We ran HSE06+D3(BJ) on Pd$_{3}$SSe$_{4}$Te (space group P3m1, #156) ((0001) biaxial strain, ε$_{∥}$ = +1.5%, ε$_{⊥}$ = 0) and found that its calculated E$_{gap}$ is 0.00 eV.